Calculated properties

Calculations on H interstitial in 2:2:1 (In:Ga:Zn) amorphous In-Ga-Zn oxide (168-atom sample no. 2) with HSE06 (relaxed in HSE06) + transition-state theory with r2SCAN prefactors (remark: a learned potential made the glass; the activation energy is too high, to judge by measurements) yield a log10 of the diffusion pre-exponential factor D0 in cm²/s, charge state +1, 100 to 400 °C of -1.0. Calculations on H at an interstitial site in amorphous In-Ga oxide (In:Ga = 1:5 at. ratio) (180-atom sample no. 4) with DD-PBE0 + transition-state theory with r2SCAN prefactors (remark: a learned potential made the glass; the activation energy is too high, to judge by measurements) yield a log10 of the diffusion pre-exponential factor D0 in cm²/s, charge state +1, 100 to 400 °C of -1.1. With HSE06 (relaxed in HSE06) + transition-state theory with r2SCAN prefactors, we obtain for H at an interstitial site in amorphous In-Zn oxide (In:Zn = 5:1 at. ratio) (174-atom sample no. 7) (remark: a learned potential made the glass; the activation energy is too high, to judge by measurements) a log10 of the diffusion pre-exponential factor D0 in cm²/s, charge state +1, 100 to 400 °C of -1.9. Calculations on H at an interstitial site in amorphous In-Zn oxide (In:Zn = 1:5 at. ratio) (150-atom sample no. 1) with r2SCAN + transition-state theory (remark: a learned potential made the glass; the activation energy is too high, to judge by measurements) yield a log10 of the diffusion pre-exponential factor D0 in cm²/s, charge state +1, 100 to 400 °C of -0.9.